Formula  Case  Theory  Mean Bader charge on Hf atoms [e]  Mean Bader charge on Zr atoms [e]  Mean Bader charge on O atoms [e]
polar orthorhombic (Pca21) Hf0.5Zr0.5O2  clamped to the polar phase's (101) plane at +3% biaxial strain, in its own lowest orientation, one quasi-random Hf16Zr16O64 cell  r2SCAN+rVV10  2.74  2.69  -1.36